Calculated properties

Crystal; Symmetry; Case; Theory; Surface energy γ [J m⁻²]
Nb8Mo; Fmmm; (133) surface; r²SCAN+rVV10; 2.6
TiMnSn4; P6222; (0001) surface; r2SCAN; 0.7